Simulation summary

F⁻-induced Si–O bond scission in the SiO2 model cluster SiF3-OSi(OH)3 in water, +1 explicit H2O, [etchant] = 1 M, associative route by ωB97M-V/SMD//B3LYP-D4 (remark: this method missed its lab check; the change with temperature is unreliable; with so few waters the barrier may be far off) => free energy of activation ΔG_act (80 °C, max. rise from reactants or any prior minimum) 72.0 kJ mol⁻¹, log10 of the pseudo-first-order Eyring rate constant per bond in s⁻¹ at 80 °C and 1 mol/L etchant 2.2
Ru(0001) with no preadsorbed species, band of the twist of CH2 bonded to C and three Ru (mixed with the rock of CH3 bonded to C; one mode per cell) at the reacting site before the step Et* → CH2=CH2* + H* (earlier: Et is adsorbed alone), cell area 1.0 nm² by r2SCAN+rVV10 => assigned motion's contribution to the vibrational band 75 %
C adatom on Os(0001) by r2SCAN+rVV10 (remark: this method missed its lab check on barriers) => E_a for hopping along the fast-diffusion direction 0.908 eV
the transition state of the gas-phase protolysis Sc(Me-amd)Cp2 + N2H4 → Sc(NH2NH)Cp2 + HMe-amd, singlet path; HMe-amd: N,N'-dimethylacetamidine, Me-amd: N,N'-dimethylacetamidinate by ωB97X-D3(BJ) => modulus of the imaginary frequency ω‡ 1073 1/cm, Hirshfeld fragment charge (first reactant) 0.04 e
ordered In0.5Ga0.5As, As primary knock-on atom (PKA), CuAu-ordered zinc-blende lattice, knock-on atom bonded to 2 Ga and 2 In, 144-atom simulation cell at 0 K, recoil roughly 3° off [1-11], 5° off the nearest bond, line of flight missing the Ga atom 2.5 Å ahead by 0.2 Å by r2SCAN molecular dynamics (remark: not checked against measurements) => displacement threshold energy E_d for creating a stable defect of any kind 9.52 eV, TDE for Frenkel pair production (PKA or any other atom) 9.52 eV
interstitial C near the SiO2/4H-SiC interfaces on both polar faces, 4.5 Å inside the a-SiO2 layer, measured from interface 2 with the C-face (000-1) of 4H-SiC, charge +2: bonded to 1 O + 1 Si, charge -2: bonded to 1 O + 2 Si by HSE06 (remark: one site in one model; includes a wider rearrangement of the stack; its rebonding leaves an atom further out short of a bond; involves a charge that breaks a bond of the interface's own; not converged with the cell's size; this method missed its lab check; includes rebonding) => ΔQ (0/-1) 17.7 amu^½ Å
a regular Si-Si bond with added 2 H near the interface of Si4O5N2 on Si(001), 1.0 Å into the Si from interface 1 by HSE06 (remark: one site in one model; one charge is only metastable; its rebonding leaves an atom further out short of a bond; the defect moves or rebonds away from this site; this method missed its lab check) => E_t − E_v (+1/0), Si -0.57 eV
reaction of SiH2(OCH3)2 with H2 to form SiH3OCH3 and CH3OH in the gas phase by PW6B95-D3(BJ)//ωB97X-D3(BJ) (remark: the same calculation in ωB97M-V missed its lab check on activation energies) => activation enthalpy ΔH‡ at 298 K for the singlet pathway from isolated reactants 212.0 kJ mol⁻¹
HF(ad) → F(ad) + H(ad) on the Si-terminated C54-phase TiSi2(111) slab pre-dosed with 15.4 F per nm², surface cell area 1.36 nm² by harmonic transition-state theory on RPBE//rev-vdW-DF2 (remark: the surface itself rearranges; the layer rearranges into a lower form than its reference; the layer has a lower arrangement that the search missed; counts from the reactant's rearranged layer; may include a further rebuilding of the surface) => 200 °C forward rate constant, log10(k/s⁻¹) 3.4, 300 °C forward rate constant, log10(k/s⁻¹) 4.9, 400 °C forward rate constant, log10(k/s⁻¹) 5.9
amorphous In-Ga oxide (In:Ga = 2:1), Ga atom (bonded to 4 O; 3.32 Å from the defect) at an O vacancy holding one H (charge +1; as H on metal; the missing O was bonded to 2 In and 2 Ga; nearest metals In at 1.9 Å, Ga at 2.0 Å, In at 2.1 Å, Ga at 2.9 Å and Ga at 3.6 Å) by r2SCAN (remark: such values missed their lab check; a learned potential made the glass; includes a lasting rearrangement of the glass) => nuclear quadrupole coupling constant C_Q of ⁷¹Ga 19.4 MHz, quadrupolar asymmetry parameter η_Q 0.68
α-Al2O3, substitutional Hg impurity at the Al site, charge +2, spin 1/2, about C1 symmetry, nucleus: Al with 6 O at 1.84 to 1.99 Å, 1.87 Å from the atom with the most spin by r2SCAN on HSE06 geometries (remark: the isotropic part lacks core polarization) => a_iso(²⁷Al) -9.37 MHz, axial part b of the aluminum-27 hyperfine interaction (A∥ = A_iso + 2b) 0.83 MHz
diamond(111) fully capped with H (one H per top C, 1.0 ML), etch step (*C)3CH + CF3(g) → (*C)3C• + CHF3(g) (CF3• taking H), 0.88 nm² surface cell by RPBE//r2SCAN+rVV10 (remark: r2SCAN+rVV10 missed its lab check on barriers; semilocal DFT tends to lower or remove radicals' barriers) => activation energy from the adsorbed state 0.34 eV, transition-state energy relative to the separated reactants 0.40 eV, activation energy of the reverse reaction starting from the adsorbed products 0.70 eV, overall reaction barrier, taken as the greatest climb from any state to a later one on the energy profile including desorption 0.40 eV